tetragonal CuCr₅Se₈ (copper chromium selenide) (I4̄m2), neutral vacancy on the Se sublattice (next to 3 Cr and 1 Cu), 28-site supercell | PBEsol | density of states within about 0.4 eV of the Fermi level 0.314 states/eV per atom | spin polarisation near the Fermi level 94.17 % | net spin moment of the cell 32 μB | largest spin moment on one atom 3.259 μB
cubic MoCu₃Se₄ (molybdenum copper selenide) (P4̄3m) | BEEF-vdW | density of states within about 0.4 eV of the Fermi level 0.760 states/eV per atom
copper trifluoride (CuF₃), freestanding sheet | r²SCAN | electron affinity 8.41 eV
orthorhombic Ta₅B₂Si (Fmmm) | HSE06 | density of states within about 0.4 eV of the Fermi level 0.248 states/eV per atom
triclinic Mg₂Pb₂Se₃Te (P1) | r²SCAN | calculated widest gap near the Fermi level 1.404 eV | calculated gap between filled and empty levels 1.404 eV
orthorhombic Y₃MoC₃ (yttrium molybdenum carbide) (Cmcm), neutral Y on the Mo site, 28-site supercell | LDA | density of states within about 0.4 eV of the Fermi level 0.391 states/eV per atom
cotunnite-type MnF2 (Pnma), neutral Li interstitial, 24-atom cell, Mn-rich | r2SCAN+rVV10 (remark: not the ground state) | formation energy 1.72 eV
cubic Ca-Mg-La compound CaMg₂La (Fm3̄m), neutral vacancy on the Ca sublattice, 32 atoms per supercell, pure elements as reference | MS0 (remark: doubtful: it includes the strain energy of another functional's geometry) | formation energy 1.88 eV
monoclinic BiIn₃S₆ (bismuth indium sulfide) (P2₁/m) | PET-OMat-S+D3(BJ) (machine-learned potential) | lowest optical phonon at the zone centre (negative if imaginary) 30.90 cm⁻¹
Co3NiAs3S5 (R3), Cr substituting for Co, 1 in 6 | HSE06 | substitution energy 0.42 eV
hexagonal Ti-Co-Cu compound Ti₃Co₂Cu₃(101̄0) (P6̄2m), film thickness 16.8 Å | r2SCAN+rVV10 | work function 4.02 eV
hexagonal Y-Sn compound Y₅Sn₃ (P6₃/mcm), Sr atom occupying an Y lattice site (15-fold site), 1 of 20 replaced | HSE06 | density of states within about 0.4 eV of the Fermi level 0.458 states/eV per atom
orthorhombic YPdAl | r²SCAN | calculated band gap 0.00 eV
rhombohedral W-Co compound WCo(101̄0) (R3̄m), film thickness 5.4 Å | r²SCAN | net magnetic moment 0.72 μB/atom
La10Sn4O3 (I4/mmm) | BEEF-vdW | density of states within about 0.4 eV of the Fermi level 0.978 states/eV per atom
RuCo3 (P-6m2), (11-20) surface, 3.8 Å film | HISS (remark: doubtful) | work function 4.43 eV
SnBiSbTe₄, neutral Sn on the Sb site in a sheet, 28 atoms per supercell, pure elements as reference | PET-OMat-S (machine-learned potential) | formation energy -0.33 eV
Na2CdMnCl6 (R3), neutral Mn interstitial, 30-atom cell, from the pure elements | BLYP (remark: doubtful: it includes the strain energy of another functional's geometry) | formation energy 2.19 eV
orthorhombic VGa₂O₄ (vanadium gallium oxide) (Imma), neutral native O interstitial, 28-site supercell | PBEsol | net spin moment of the cell 0.001 μB
monoclinic Ca₂TiVO₆ (calcium titanium vanadium oxide) (C2/m), neutral vacancy on the Ti sublattice, 40-site supercell | HSE06 | net spin moment of the cell 0.000 μB | largest spin moment on one atom 0.000 μB
monoclinic Mg-Nd compound Mg₁₂Nd (C2/m), neutral H interstitial defect, 26-site supercell | PBEsol (remark: doubtful: the cells may be in different spin or electronic states, so their differences needn't come from the stated change) | density of states within about 0.4 eV of the Fermi level 1.096 states/eV per atom | spin polarisation near the Fermi level 61.10 % | net spin moment of the cell 7.794 μB | largest spin moment on one atom 3.276 μB
tetragonal Sc₂VRh₅B₂ (scandium vanadium rhodium boride) (P4/mbm), Nb atom occupying a vanadium lattice site, 1 of 4 replaced | PBEsol | density of states within about 0.4 eV of the Fermi level 0.553 states/eV per atom | spin polarisation near the Fermi level 27.78 % | net spin moment of the cell 2.962 μB | largest spin moment on one atom 0.952 μB
orthorhombic Ti₂Zn₅Si (titanium zinc silicide) (Pbam), (100) facet, film thickness 8.2 Å | HSE06 | density of states within about 0.2 eV of the Fermi level 0.385 states/eV per atom
hexagonal LuCuO₂ (lutetium copper oxide) (P6₃/mmc), Hf atom occupying a Lu lattice site, 1 of 8 replaced | r²SCAN | calculated widest gap near the Fermi level 1.939 eV | calculated gap between filled and empty levels 0.000 eV
RhAlCl₆ (rhodium aluminum chloride), freestanding sheet | PBEsol | electron affinity 4.73 eV
hexagonal TbRh₃B₂ (terbium rhodium boride) (P6/mmm), C atom occupying a B lattice site, 1 of 12 replaced | PBEsol | lattice constant a 5.347 Å | lattice constant c 3.102 Å | mean distance from the doped site to its 6 nearest neighbours 2.132 Å | change in volume per atom -0.251 %
orthorhombic In₃Al₂PAs₄(100) (Imm2), film thickness 4.1 Å | OFR2 | calculated band gap 1.78 eV
trigonal Ir₃Si₂ (iridium silicide) (P3̄m1), (112̄0) facet, film thickness 7.9 Å | optB86b-vdW (remark: doubtful: it includes the strain energy of another functional's geometry) | surface energy 2.47 J/m2
Pd4Sn (Fdd2) | r²SCAN | formation energy -0.36 eV/atom
cubic Ti-Pt-Al compound Ti₆Pt₇Al₁₆ (Fm3̄m), Ni atom occupying a Pt lattice site (site 1 of 2), 1 of 7 replaced | SCAN | density of states within about 0.4 eV of the Fermi level 0.325 states/eV per atom
Ti2TaRu4Al (P4/mmm), Pd substituting for Ru, 1 in 16 | r2SCAN+rVV10 | density of states within about 0.4 eV of the Fermi level 0.297 states/eV per atom
Ag2HgSnSe2Te2 (Fmm2) | MS-B86bl | density of states within about 0.4 eV of the Fermi level 0.145 states/eV per atom